Computed values

At the optB86b-vdW level, 6R-tantalum diselenide (+1% uniaxial strain along [11-20]) shows a density of states within about 0.2 eV of the Fermi level of 0.640 states/eV per atom.
At the HSE06 level, PtCo2MoSi5 (Cm) (remark: doubtful) shows a calculated smallest direct gap of 0.672 eV.
At the PET-OMat-S (machine-learned potential) level, Sn2Zr (I41/amd) shows a lowest optical phonon at the zone centre (negative if imaginary) of 34.47 cm⁻¹.
At the PBEsol level, CuNi3Fe2 (P4/mmm) (-1.5% biaxial strain in the (110) plane) shows a strain normal to the (110) plane of 1.901 %.